Computed values

r²SCAN run on C40 TaGe2, (11-20) facet, 4.1 Å thick finished: calculated band gap = 0.00 eV [observed: bulk TaGe2 (C40, P6222): band gap 0 eV (a metal, no gap)]
vdW-DF-C09 run on monoclinic Zn2CaCs2SeS3 [Cm] finished: volume = 25.8 Å³ per atom
HSE run on monoclinic ZnHgMgTe3 [Cm], Bi_{Hg}, 1 in every 6 substituted (remark: doubtful: a missing or small moment may come from starting with too little spin, or none) finished: calculated widest gap near the Fermi level = 1.193 eV, calculated gap between filled and empty levels = 0.000 eV
r²SCAN+SOC run on orthorhombic RhYMg [Pnma], Ag_{Mg}, 1 in every 8 substituted finished: density of states within about 0.4 eV of the Fermi level = 0.467 states/eV per atom
GGA-PBEsol run on CoCu2Al8 [C2/m], (001) surface, 9.9 Å film finished: surface energy = 1.20 J/m²
HSE run on monoclinic Zr2Hf4CN5 [C2/m], (0 1 0) facet, 14.5 Å thick finished: work function = 2.85 eV
BEEF-vdW run on monoclinic Zn2Be2Te3S [Cm] finished: mean electron mass = 0.35 electron masses
GGA-PBEsol run on orthorhombic Zr3MgN [Pmmm], S_{N}, 1 in every 6 substituted finished: substitution energy = 1.50 eV
HISS run on tetragonal Ag2SrGeSi [I4mm], (1 0 0) facet, 4.4 Å thick finished: calculated band gap = 0.00 eV
r²SCAN run on orthorhombic Zn4Au3InNi8 [Immm] finished: density of states within about 0.4 eV of the Fermi level = 0.629 states/eV per atom
vdW-DF2 run on monoclinic YO2 [C2/m], (0 1 0) facet, 3.7 Å thick (remark: doubtful: it includes the strain energy of another functional's geometry) finished: surface energy = 1.33 J/m²
r²SCAN+D3(BJ) run on ZrSHCl [R3m] finished: lattice constant a = 3.495 Å, lattice constant c = 19.14 Å
GGA-PBEsol run on tetragonal Al2CuCr [P4/mmm] finished: density of states within about 0.4 eV of the Fermi level = 0.543 states/eV per atom, spin polarisation near the Fermi level = 6.74 %, largest spin moment on one atom = 1.271 μB
DFT-LDA run on SrNbO3 [R-3c], (11-20) surface, 8.5 Å film finished: density of states within about 0.2 eV of the Fermi level = 0.391 states/eV per atom
r²SCAN run on CsKAl2Te4 [C2] finished: bulk modulus = 12 GPa
PBEsol+SOC run on beta-USi2 [P6/mmm], (11-20) surface, 6.0 Å film (remark: doubtful: differences from other cells or methods may come from unequal k-meshes, smearings or other settings) finished: surface energy = 1.55 J/m²